* ordered AlP$_{0.5}$As$_{0.5}$ (100) (No. 31), thickness t = 5.9 Å: PET-OMAD-S (machine-learned potential) specific surface energy 0.85 J/m2
* Nb8Au (I4/mmm), (100) surface, 14.5 Å film: DFT (PBEsol) WF 3.91 eV